DFT (PBEsol) gives Ba2MgSe2F2 (P-4m2, no. 115) an elastic constant C33 of 64.38 GPa, an elastic constant C44 of 31.72 GPa, a Poisson's ratio (Hill average) of 0.280, a longitudinal speed of sound in a polycrystal of 4.115 km/s, a transverse speed of sound in a polycrystal of 2.273 km/s and an elastic Debye temperature of 261.8 K.
rVV10 gives HfTaS2Se2 (P-3m1, no. 164) an elastic constant C33 of 48.89 GPa, an elastic constant C44 of 12.45 GPa and a Poisson's ratio (Hill average) of 0.234.
hybrid DFT (HSE06) predicts that Zr2Ir3CuSi4 (P-4m2) has an elastic constant C33 of 273.1 GPa, an elastic constant C44 of 74.70 GPa, a Poisson's ratio (Hill average) of 0.386, a longitudinal speed of sound in a polycrystal of 5.219 km/s, a transverse speed of sound in a polycrystal of 2.246 km/s and an elastic Debye temperature of 303.4 K.
DFT (PBEsol) predicts that CsKNaP (P-3m1, no. 164) has an elastic constant C33 of 6.49 GPa, an elastic constant C44 of 9.79 GPa, a Poisson's ratio (Hill average) of 0.214, a longitudinal speed of sound in a polycrystal of 2.681 km/s, a transverse speed of sound in a polycrystal of 1.618 km/s and an elastic Debye temperature of 164.6 K.
DFT (r2SCAN) gives delafossite ScCuO2 (R-3m, no. 166) an elastic constant C33 of 394.2 GPa, an elastic constant C44 of 18.45 GPa, a Poisson's ratio (Hill average) of 0.358, a longitudinal speed of sound in a polycrystal of 6.820 km/s, a transverse speed of sound in a polycrystal of 3.209 km/s and an elastic Debye temperature of 459.4 K.
DFT (PBEsol) predicts that Ti2HfC (P6_3/mmc, no. 194) has an elastic constant C33 of 223.4 GPa, an elastic constant C44 of 49.35 GPa, a Poisson's ratio (Hill average) of 0.288, a longitudinal speed of sound in a polycrystal of 5.369 km/s, a transverse speed of sound in a polycrystal of 2.927 km/s and an elastic Debye temperature of 395.0 K.
DFT (PBEsol) gives TaPd5Si (P4/mmm, no. 123) an elastic constant C33 of 300.7 GPa, an elastic constant C44 of 63.83 GPa, a Poisson's ratio (Hill average) of 0.370, a longitudinal speed of sound in a polycrystal of 4.979 km/s, a transverse speed of sound in a polycrystal of 2.261 km/s and an elastic Debye temperature of 307.8 K.
GAM predicts that Pt5GeP (P4/mmm, no. 123) has an elastic constant C33 of 296.5 GPa, an elastic constant C44 of 55.09 GPa, a Poisson's ratio (Hill average) of 0.341, a longitudinal speed of sound in a polycrystal of 4.125 km/s, a transverse speed of sound in a polycrystal of 2.026 km/s and an elastic Debye temperature of 273.0 K.
hybrid DFT (HSE06) gives RhPdP (P4/nmm, no. 129) an elastic constant C33 of 378.6 GPa, an elastic constant C44 of 46.13 GPa, a Poisson's ratio (Hill average) of 0.340, a longitudinal speed of sound in a polycrystal of 5.475 km/s, a transverse speed of sound in a polycrystal of 2.696 km/s and an elastic Debye temperature of 372.5 K.
DFT (r2SCAN) predicts that Zr3TiC2Ga2 (P3m1, no. 156) (lattice parameters set to Zr3TiC2Sn2 values) has an elastic constant C33 of 183.7 GPa, an elastic constant C44 of 70.74 GPa, a Poisson's ratio (Hill average) of 0.176, a longitudinal speed of sound in a polycrystal of 6.015 km/s, a transverse speed of sound in a polycrystal of 3.773 km/s and an elastic Debye temperature of 478.4 K.
DFT (r2SCAN) predicts that TiZnPb2 (P4/mmm, no. 123) has an elastic constant C33 of 125.0 GPa, an elastic constant C44 of 13.72 GPa, a Poisson's ratio (Hill average) of 0.383, a longitudinal speed of sound in a polycrystal of 3.059 km/s, a transverse speed of sound in a polycrystal of 1.331 km/s and an elastic Debye temperature of 159.9 K.
DFT (PBEsol) gives NaIn3As2Se2 (P-4m2, no. 115) an elastic constant C33 of 55.25 GPa, an elastic constant C44 of 8.34 GPa, a Poisson's ratio (Hill average) of 0.360, a longitudinal speed of sound in a polycrystal of 3.431 km/s, a transverse speed of sound in a polycrystal of 1.603 km/s and an elastic Debye temperature of 174.0 K.
vdW-DF3-opt2 gives calcium orthostannate (I4/mmm, no. 139) (under 16 GPa pressure) an elastic constant C33 of 361.3 GPa, an elastic constant C44 of 65.54 GPa, a Poisson's ratio (Hill average) of 0.312, a longitudinal speed of sound in a polycrystal of 7.871 km/s, a transverse speed of sound in a polycrystal of 4.115 km/s and an elastic Debye temperature of 590.2 K.
hybrid DFT (HSE06) predicts that MoPd7 (I4/mmm, no. 139) has an elastic constant C33 of 251.9 GPa, an elastic constant C44 of 87.37 GPa, a Poisson's ratio (Hill average) of 0.329, a longitudinal speed of sound in a polycrystal of 4.991 km/s, a transverse speed of sound in a polycrystal of 2.518 km/s and an elastic Debye temperature of 342.1 K.
DFT (PBEsol) predicts that zeta-V4C3 has an elastic constant C33 of 514.8 GPa, an elastic constant C44 of 123.6 GPa, a Poisson's ratio (Hill average) of 0.253, a longitudinal speed of sound in a polycrystal of 9.098 km/s, a transverse speed of sound in a polycrystal of 5.230 km/s and an elastic Debye temperature of 815.6 K.
DFT (PBEsol) gives ZrNi2Si2 (I4/mmm, no. 139) an elastic constant C33 of 293.3 GPa, an elastic constant C44 of 103.5 GPa, a Poisson's ratio (Hill average) of 0.296, a longitudinal speed of sound in a polycrystal of 6.790 km/s, a transverse speed of sound in a polycrystal of 3.657 km/s and an elastic Debye temperature of 511.5 K.
DFT-LDA predicts that Ti2Ru2CoCuAl2 (P-4m2, no. 115) has an elastic constant C33 of 290.9 GPa, an elastic constant C44 of 117.5 GPa, a Poisson's ratio (Hill average) of 0.314, a longitudinal speed of sound in a polycrystal of 6.594 km/s, a transverse speed of sound in a polycrystal of 3.433 km/s and an elastic Debye temperature of 488.9 K.
DFT (PBEsol) gives YNb2Al4 (I4/mmm, no. 139) an elastic constant C33 of 196.6 GPa, an elastic constant C44 of 81.27 GPa, a Poisson's ratio (Hill average) of 0.227, a longitudinal speed of sound in a polycrystal of 6.710 km/s, a transverse speed of sound in a polycrystal of 3.990 km/s and an elastic Debye temperature of 500.1 K.
DFT (PBEsol) predicts that Sc6PtS2 (P-62m, no. 189) has an elastic constant C33 of 128.7 GPa, an elastic constant C44 of 64.44 GPa, a Poisson's ratio (Hill average) of 0.308, a longitudinal speed of sound in a polycrystal of 5.249 km/s, a transverse speed of sound in a polycrystal of 2.765 km/s and an elastic Debye temperature of 348.8 K.
PBEsol0 gives Lu6MoO12 (R-3, no. 148) (lattice parameters set to Sc6MoO12 values) an elastic constant C33 of 441.3 GPa, an elastic constant C44 of 97.25 GPa, a Poisson's ratio (Hill average) of 0.349, a longitudinal speed of sound in a polycrystal of 6.240 km/s, a transverse speed of sound in a polycrystal of 3.002 km/s and an elastic Debye temperature of 452.1 K.
DFT (r2SCAN) predicts that Pt5Cu (P-62m, no. 189) has an elastic constant C33 of 338.2 GPa, an elastic constant C44 of 37.62 GPa, a Poisson's ratio (Hill average) of 0.391, a longitudinal speed of sound in a polycrystal of 4.094 km/s, a transverse speed of sound in a polycrystal of 1.733 km/s and an elastic Debye temperature of 237.3 K.
hybrid DFT (HSE06) gives Ba2GaAgO4 (P4/mmm, no. 123) (lattice parameters set to Ba2ScAgO4 values) an elastic constant C33 of 123.4 GPa, an elastic constant C44 of 22.85 GPa, a Poisson's ratio (Hill average) of 0.281, a longitudinal speed of sound in a polycrystal of 4.161 km/s, a transverse speed of sound in a polycrystal of 2.295 km/s and an elastic Debye temperature of 291.0 K.
DFT (r2SCAN) gives HfZr7C4As (R3m) an elastic constant C33 of 185.7 GPa, an elastic constant C44 of 62.24 GPa, a Poisson's ratio (Hill average) of 0.237, a longitudinal speed of sound in a polycrystal of 5.945 km/s, a transverse speed of sound in a polycrystal of 3.489 km/s and an elastic Debye temperature of 441.9 K.
DFT (r2SCAN) gives SrY2F8 (P4/mmm, no. 123) an elastic constant C33 of 107.9 GPa, an elastic constant C44 of 31.23 GPa, a Poisson's ratio (Hill average) of 0.266, a longitudinal speed of sound in a polycrystal of 5.567 km/s, a transverse speed of sound in a polycrystal of 3.145 km/s and an elastic Debye temperature of 418.4 K.
DFT (r2SCAN) predicts that InAlPSb (P3m1, no. 156) (lattice parameters set to InGaPSb values) has an elastic constant C33 of 134.5 GPa, an elastic constant C44 of 25.12 GPa, a Poisson's ratio (Hill average) of 0.281, a longitudinal speed of sound in a polycrystal of 4.873 km/s, a transverse speed of sound in a polycrystal of 2.688 km/s and an elastic Debye temperature of 296.4 K.
PBEsol+D3(BJ) predicts that cadmium metastannate (R32, no. 155) has an elastic constant C33 of 194.0 GPa, an elastic constant C44 of 50.57 GPa, a Poisson's ratio (Hill average) of 0.352, a longitudinal speed of sound in a polycrystal of 5.570 km/s, a transverse speed of sound in a polycrystal of 2.663 km/s and an elastic Debye temperature of 380.1 K. When CdSnO3 (perovskite structure, Pnma) is measured, the longitudinal speed of sound is 6.33 km/s (polycrystal) and the transverse speed of sound is 3.38 km/s (polycrystal).
DFT (r2SCAN) predicts that ScPd2Al3 (P6/mmm) has an elastic constant C33 of 288.4 GPa, an elastic constant C44 of 72.70 GPa, a Poisson's ratio (Hill average) of 0.261, a longitudinal speed of sound in a polycrystal of 6.324 km/s, a transverse speed of sound in a polycrystal of 3.595 km/s and an elastic Debye temperature of 466.5 K.
DFT (PBEsol) gives Zn4AlGaO7 (P63/mmc) an elastic constant C33 of 289.9 GPa, an elastic constant C44 of 45.88 GPa, a Poisson's ratio (Hill average) of 0.369, a longitudinal speed of sound in a polycrystal of 6.539 km/s, a transverse speed of sound in a polycrystal of 2.982 km/s and an elastic Debye temperature of 449.8 K.
DFT (PBEsol) gives Pt2AgCu3 (P4/mmm, no. 123) an elastic constant C33 of 198.4 GPa, an elastic constant C44 of 99.79 GPa, a Poisson's ratio (Hill average) of 0.356, a longitudinal speed of sound in a polycrystal of 4.372 km/s, a transverse speed of sound in a polycrystal of 2.069 km/s and an elastic Debye temperature of 291.2 K.
DFT (PBEsol) predicts that FeIr2Ga3 (P4/mmm, no. 123) has an elastic constant C33 of 359.3 GPa, an elastic constant C44 of 99.95 GPa, a Poisson's ratio (Hill average) of 0.312, a longitudinal speed of sound in a polycrystal of 5.133 km/s, a transverse speed of sound in a polycrystal of 2.681 km/s and an elastic Debye temperature of 379.8 K.
DFT (r2SCAN) predicts that LuTaN2 (P6_3/mmc, no. 194) has an elastic constant C33 of 551.5 GPa, an elastic constant C44 of 194.0 GPa, a Poisson's ratio (Hill average) of 0.216, a longitudinal speed of sound in a polycrystal of 6.215 km/s, a transverse speed of sound in a polycrystal of 3.742 km/s and an elastic Debye temperature of 543.9 K.
hybrid DFT (HSE06) gives Ti4AlC2O (P-6m2, no. 187) (lattice parameters set to Ti4GaC2O values) an elastic constant C33 of 394.0 GPa, an elastic constant C44 of 136.2 GPa, a Poisson's ratio (Hill average) of 0.192, a longitudinal speed of sound in a polycrystal of 9.235 km/s, a transverse speed of sound in a polycrystal of 5.703 km/s and an elastic Debye temperature of 827.3 K.